DFT results

farringtonite magnesium phosphate (P2$_{1}$/c); RPBE; theoretical least direct gap: 5.16 eV